Simulation summary

CoH₆Rb₃ [Fm3̄m], -1.2% biaxial strain in the (111) plane; DFT (PBEsol); photon energy at which the absorption coefficient reaches 10 μm⁻¹ 3.807 eV; reflectivity at 589 nm 12.48 %; index of refraction at 589 nm 2.092; k at 589 nm 0.002; index of refraction at 193 nm 1.424; k at 193 nm 0.865
Ag₃F₇Zr [R3m]; hybrid DFT (HSE06); photon energy at which the absorption coefficient reaches 10 μm⁻¹ 4.437 eV; reflectivity at 589 nm 6.552 %; index of refraction at 589 nm 1.688; k at 589 nm 0.000; index of refraction at 193 nm 1.884; k at 193 nm 0.167
Cu₂O₄Sr [I4₁/a]; DFT (PBEsol); photon energy at which the absorption coefficient reaches 10 μm⁻¹ 1.226 eV; reflectivity at 589 nm 37.18 %; index of refraction at 589 nm 3.446; k at 589 nm 1.475; index of refraction at 193 nm 1.885; k at 193 nm 0.564
Ba2SrIn3Sn3H3 [R3]; hybrid DFT (HSE06); photon energy at which the absorption coefficient reaches 10 μm⁻¹ 1.701 eV; reflectivity at 589 nm 44.20 %; index of refraction at 589 nm 4.705; k at 589 nm 1.087; index of refraction at 193 nm 0.796; k at 193 nm 1.813
AgBC₄N₄ [P4̄3m], +1.6% biaxial strain in the (001) plane, other dimensions held; hybrid DFT (HSE06); photon energy at which the absorption coefficient reaches 10 μm⁻¹ 6.228 eV; reflectivity at 589 nm 4.384 %; index of refraction at 589 nm 1.530; k at 589 nm 0.000; index of refraction at 193 nm 1.966; k at 193 nm 0.415
Ag₃As₂Na₃ [R3̄m]; GW (G₀W₀@r2SCAN); photon energy at which the absorption coefficient reaches 10 μm⁻¹ 1.528 eV; reflectivity at 589 nm 41.08 %; index of refraction at 589 nm 3.678; k at 589 nm 1.757; index of refraction at 193 nm 1.080; k at 193 nm 1.612
4H-ZnS [P63mc], +1% biaxial strain in the (11-20) plane; evGW@r2SCAN; photon energy at which the absorption coefficient reaches 10 μm⁻¹ 5.104 eV; reflectivity at 589 nm 15.12 %; index of refraction at 589 nm 2.273; k at 589 nm 0.000; index of refraction at 193 nm 3.147; k at 193 nm 0.927 [experiment: unstrained ZnS (β, cubic, F-43m): refractive index 2.368 (single crystal, at 589 nm)]
Al₂As₃In₄Sb₃ [P4̄m2]; M08-HX; photon energy at which the absorption coefficient reaches 10 μm⁻¹ 3.543 eV; reflectivity at 589 nm 22.97 %; index of refraction at 589 nm 2.841; index of refraction at 193 nm 3.884; k at 193 nm 2.732
filled β-cristobalite-type CsTaN2 [Fd-3m]; DFT (PBEsol); photon energy at which the absorption coefficient reaches 10 μm⁻¹ 2.357 eV; reflectivity at 589 nm 26.39 %; index of refraction at 589 nm 3.111; k at 589 nm 0.061; index of refraction at 193 nm 2.278; k at 193 nm 0.926
Fe₃HfSb₂Ti [R3m]; revTPSS; photon energy at which the absorption coefficient reaches 10 μm⁻¹ 1.074 eV; reflectivity at 589 nm 52.26 %; index of refraction at 589 nm 4.791; k at 589 nm 2.571; index of refraction at 193 nm 1.978; k at 193 nm 2.361
CsI₂O₆Rb [Pm], on the lattice of CsKI2O6; hybrid DFT (HSE06); photon energy at which the absorption coefficient reaches 10 μm⁻¹ 4.841 eV; reflectivity at 589 nm 8.447 %; index of refraction at 589 nm 1.819; k at 589 nm 0.000; index of refraction at 193 nm 1.973; k at 193 nm 0.626
Al₄Ga₂PSb₅ [P3m1]; GW (G₀W₀@HSE06); photon energy at which the absorption coefficient reaches 10 μm⁻¹ 2.836 eV; reflectivity at 589 nm 31.40 %; index of refraction at 589 nm 3.545; k at 589 nm 0.113; index of refraction at 193 nm 1.213; k at 193 nm 2.862
Al₄CO₄ [Cmc2₁], +2.25% shear strain between [010] and [100]; hybrid DFT (HSE06); photon energy at which the absorption coefficient reaches 10 μm⁻¹ 6.327 eV; reflectivity at 589 nm 7.229 %; index of refraction at 589 nm 1.736; k at 589 nm 0.000; index of refraction at 193 nm 2.102; k at 193 nm 0.161 [experiment: unstrained Al4CO4 (orthorhombic): refractive index 2.01 (at 589 nm, greatest principal value)]
anatase O₂Ti [I4₁/amd], -0.5% uniaxial strain along [100]; LAK; photon energy at which the absorption coefficient reaches 10 μm⁻¹ 3.350 eV; reflectivity at 589 nm 19.70 %; index of refraction at 589 nm 2.596; k at 589 nm 0.000; index of refraction at 193 nm 1.956; k at 193 nm 1.000 [experiment: unstrained O2Ti (anatase, I41/amd): refractive index 2.55 (in air)]
CdMgSe₂ [Amm2], +0.5% biaxial strain in the (100) plane; DFT (r2SCAN); photon energy at which the absorption coefficient reaches 10 μm⁻¹ 3.231 eV; reflectivity at 589 nm 19.52 %; index of refraction at 589 nm 2.575; k at 589 nm 0.134; index of refraction at 193 nm 2.267; k at 193 nm 1.439
F₆GeLiRb [P312], +3% biaxial strain in the (11-20) plane; WC; photon energy at which the absorption coefficient reaches 10 μm⁻¹ 6.923 eV; reflectivity at 589 nm 2.841 %; index of refraction at 589 nm 1.405; k at 589 nm 0.000; index of refraction at 193 nm 1.605; k at 193 nm 0.012
GeO₄Ti [I4̄], on the lattice of SiGeO4; DFT (PBEsol); photon energy at which the absorption coefficient reaches 10 μm⁻¹ 4.758 eV; k at 589 nm 0.000; index of refraction at 193 nm 2.599; k at 193 nm 1.099
Ca₃In₂O₆ [I4/mmm], at 6 GPa; DFT (r2SCAN); photon energy at which the absorption coefficient reaches 10 μm⁻¹ 4.579 eV; reflectivity at 589 nm 11.58 %; index of refraction at 589 nm 2.032; k at 589 nm 0.000; index of refraction at 193 nm 2.437; k at 193 nm 0.778
Al₄GeO₁₄Si₃ [R3̄m]; hybrid DFT (HSE06); photon energy at which the absorption coefficient reaches 10 μm⁻¹ 6.444 eV; reflectivity at 589 nm 7.800 %; index of refraction at 589 nm 1.775; k at 589 nm 0.000; index of refraction at 193 nm 2.030; k at 193 nm 0.142
CuGaTe₂ [P4̄m2]; mBJ; photon energy at which the absorption coefficient reaches 10 μm⁻¹ 1.544 eV; reflectivity at 589 nm 28.83 %; index of refraction at 589 nm 3.115; k at 589 nm 0.758; index of refraction at 193 nm 2.067; k at 193 nm 2.139 [experiment: CuGaTe2 (chalcopyrite, I-42d): refractive index 3.3]
ZnGa2S2TeSe [P1], -0.8% uniaxial strain along [001]; RS-DDH; photon energy at which the absorption coefficient reaches 10 μm⁻¹ 3.190 eV; reflectivity at 589 nm 22.25 %; index of refraction at 589 nm 2.786; k at 589 nm 0.000; index of refraction at 193 nm 2.456; k at 193 nm 2.096
Bi₂GeN₂O₂ [P3̄m1]; hybrid DFT (HSE06); photon energy at which the absorption coefficient reaches 10 μm⁻¹ 2.883 eV; reflectivity at 589 nm 25.24 %; index of refraction at 589 nm 3.016; k at 589 nm 0.087; index of refraction at 193 nm 1.968; k at 193 nm 1.846
AlAu₄Ga₃Zr₄ [P4̄3m], +2% uniaxial strain along [001]; DFT (r2SCAN); photon energy at which the absorption coefficient reaches 10 μm⁻¹ 1.382 eV; reflectivity at 589 nm 52.92 %; index of refraction at 589 nm 5.215; k at 589 nm 2.384; index of refraction at 193 nm 1.621; k at 193 nm 2.056
GaLiPtZr [F4̄3m]; TASK; photon energy at which the absorption coefficient reaches 10 μm⁻¹ 2.421 eV; reflectivity at 589 nm 42.95 %; index of refraction at 589 nm 4.803; k at 589 nm 0.001; index of refraction at 193 nm 2.372; k at 193 nm 3.134